DFT results

Crystal	Space group	Case	Theory	Result
V4Nb3	R-3m	on the lattice of V4Mo3	r2SCAN	⟨dNN⟩ 2.578 angstrom; average of the 8 shortest interatomic distances from the Nb site 2.661 angstrom
monoclinic BeCuGaSe3	Cc, monoclinic	+1% biaxial strain in the (001) plane, other dimensions held	HSE06	⟨dNN⟩ 2.296 angstrom; shortest Be nearest-neighbour distance 2.211 angstrom; maximum first-shell bond length around beryllium 2.305 angstrom